unsupported 6-cation-layer ZrO2 (001) slab cleaved from the antipolar Pbca phase, indexed on a 10.1 × 5.3 × 5.1 Å cell, bare, doped with 2 Gd for Zr and 1 O vacancy per 53 Å² cell, dopants in the second cation layer by LDA on r2SCAN+rVV10 geometries (remark: the same calculation in r2SCAN+rVV10 missed its lab check; the doped film is only metastable with the dopants in the middle; includes a rearrangement of a face with the dopants in the middle) => E_seg relative to the slab center (negative favors segregation) -0.702 eV per Gd
6-cation-layer rutile (P42/mnm) TiO2(110) slab in vacuum, 2×1 cell, bare, doped with 2 Gd for Ti and 1 O vacancy per 38 Å² cell, dopants in the second cation layer by r2SCAN+rVV10 (remark: this method missed its lab check) => E_seg relative to the slab center (negative favors segregation) -0.235 eV per Gd
a free-standing (001) film of 6 cation layers cut from antipolar orthorhombic (Pbca) HfO2, indexed on a 10.0 × 5.2 × 5.0 Å cell, bare, doped with 2 Gd for Hf and 1 O vacancy per 52 Å² cell, dopants in the second cation layer by r2SCAN on r2SCAN+rVV10 geometries (remark: the same calculation in r2SCAN+rVV10 missed its lab check; includes a move of the O vacancy to the surface; includes a rearrangement of a face with the dopants in the middle) => E_seg relative to the slab center (negative favors segregation) -0.373 eV per Gd